DFT results

tetragonal AlN$_{2}$Ti in No. 141, Si hopping between interstitial positions, an ordered alloy by RPBE on r2SCAN geometries (remark: not checked against measurements; a lower, disordered structure isn't counted) => migration barrier (along [100]) 1.20 eV, migration barrier (in all three dimensions) 1.25 eV, solution energy at the highest saddle (against bulk Si) 9.79 eV